Rh2SnSb (Pmc21) by r²SCAN+rVV10, from the optical spectrum → Drude plasma frequency 3.50 eV
Ti2AlSi3 (Amm2) by r²SCAN, from the optical spectrum → Drude plasma frequency 3.38 eV